Calculated properties

compound & symmetry & system & functional & result \\
\hline
GaN & - & vanadium incorporated on the gallium sublattice & r2SCAN, against HSE06's band edges & defect's donor level, below the conduction-band bottom 1.18 eV; defect's deepest level, from the nearer band edge 1.27 eV \\
monoclinic Zr$_2$ON$_2$ & C2/m, no. 12 & rhodium incorporated on the zirconium sublattice & r2SCAN, against HSE06's band edges & defect's donor level, below the conduction-band bottom 2.08 eV; defect's acceptor level, above the valence-band top 1.21 eV; defect's deepest level, from the nearer band edge 1.21 eV \\
InP & - & fluorine at an interstitial site & r2SCAN, against HSE06's band edges & defect's donor level, below the conduction-band bottom 1.26 eV; defect's acceptor level, above the valence-band top 0.09 eV; defect's deepest level, from the nearer band edge 0.09 eV \\